Calculated properties

When Sc7ZrNb2N10 [R-3m, No. 166] is calculated with DFT-r2SCAN, the ρ is 5.44 g/cm³, the energy relative to the most stable decomposition products is 17 meV per atom, the crystal binding energy relative to isolated atoms is 6.76 eV/atom and the electronic DOS g(E_F) is 0.07 per eV per atom.

We ran DFT-r2SCAN on Sn6GeAs7 [R-3, No. 148] and found that its net magnetization is 0.0 μB per atom.

We ran r2SCAN+rVV10 on ordered K0.5Na0.5NbSe2 [P-3m1, No. 164] and found that its ρ is 5.49 g/cm³, its energy relative to the most stable decomposition products is 14 meV per atom and its crystal binding energy relative to isolated atoms is 4.49 eV/atom.

We ran DFT-HSE06 on gallium niobate [C2/m, No. 12] and found that its calculated smallest direct gap is 5.53 eV, its ρ is 5.07 g/cm³ and its energy relative to the most stable decomposition products is -16 meV per atom.

We ran r2SCAN's bands fitted to HSE06's (with spin-orbit coupling) on PtSiS [P2_13, No. 198] (temperature: 900, bands: hse06, carriers: holes, doping: 19) and found that its band-gap energy of the bands employed, from HSE06 with spin-orbit coupling (SOC) is 1.97 eV.

When ordered InSb0.5P0.5 [I-42d, No. 122] (temperature: 300) is calculated with DFT-r2SCAN, the κ_L,c(300 K) from DFT (r2SCAN) + phonon BTE is 13.41 W/(m K).

We ran DFT-r2SCAN on mercurous tungstate (010) [C2/c, No. 15] and found that its E_surf is 0.2 J/m2.

We ran DFT-r2SCAN on ZnIn2Se3 [R3m, No. 160] and found that its K_0 is 27 GPa.

We ran DFT-r2SCAN on the (010) surface of CuB3S4 [C2/m] and found that its E_surf is 0.7 J/m2.

When Zr2OsPtSb2 (100) [P2_1/m, No. 11] is calculated with DFT-r2SCAN, the WF is 3.6 eV.

We ran Ziman's formula (on r2SCAN's electron-phonon coupling, with PBEsol's spin-orbit correction) on Ni2SbAs [Pmmn] (spin-orbit: if heavy) and found that its (1/ρ)(dρ/dT) of the phonon-limited resistivity at 300 K in r2SCAN with any SOC correction is 0.353 % per K.

We ran DFT-r2SCAN on boron monoxide [Pnnm, No. 58] (remark: with a line 98% as strong at 530 cm⁻¹) and found that its Raman shift of the most intense line above 50 cm⁻¹ is 1378 cm^-1.

When PbSe4 [P21] is calculated with DFT-HSE06, the min(1/τ_POP,e, 1/τ_POP,h) is 68.0 per ps.

When BiSc2Te2 [R-3m, No. 166] is calculated with DFT-r2SCAN, the ρ is 5.92 g/cm³, the energy relative to the most stable decomposition products is 155 meV per atom, the crystal binding energy relative to isolated atoms is 4.01 eV/atom and the electronic DOS g(E_F) is 0.29 per eV per atom.

We ran DFT-r2SCAN on thorium(IV) nitride (321) [I-43d, No. 220] and found that its E_surf is 1.4 J/m2.

When BeAl2SiN4 [I-4, No. 82] (temperature: 300, grain: 20) is calculated with Boltzmann equation in r2SCAN, the mean κ_lat at T = 300 K obtained by solving the phonon Boltzmann equation with r2SCAN force constants is 131.11 W/(m K), the worst-direction phonon thermal conductivity k_ph at 300 K (Boltzmann transport, r2SCAN) is 123.21 W/(m K), the κ_L anisotropy (max/min) at 300 K from the r²SCAN phonon BTE is 1.10, the mean relative phonon linewidth at 300 K (BTE, r2SCAN) is 0.20 %, the off-diagonal share of the lattice thermal conductivity at 300 K from r2SCAN Boltzmann transport is 0.00 % and the r²SCAN κ_l,avg at T = 300 K and grain size d = 20 nm is 20.4 W/(m K).